## α-cristobalite SiO2(101) surface with 2.4 trimethylsiloxy groups/nm² and 2.4 OH/nm², etch step (*O)Si(CH3)3 + HF(g) + NH3(g) → *OH + NH3(g) + SiF(CH3)3(g) (HF breaking the last Si-O back bond, with NH3 as the proton's relay), 1.63 nm^2 surface supercell
transition-state theory on RPBE//r2SCAN+rVV10 results
remark: r2SCAN+rVV10 missed its lab check on barriers
log10 k_ads→TS (s⁻¹) at 25 °C, adsorbed state as reactant: -9.1
log10 k_ads→TS (s⁻¹) at 250 °C, adsorbed state as reactant: 0.1
log10 k_ads→TS (s⁻¹) at 600 °C, adsorbed state as reactant: 5.0